First-principles data

Crystal & Symmetry & System & Method & Remark & Voronoi atomic spin population ρ [electrons] \\
\hline
monoclinic HfO2 & P21/c & Ba on Hf's site, charge -1, spin 1/2, about C1 symmetry, nucleus: Hf with 7 O at 2.04 to 2.21 Å, 2.16 Å from the atom with the most spin & PBEsol on HSE06 geometries & this charge is never the stable one & -0.005 \\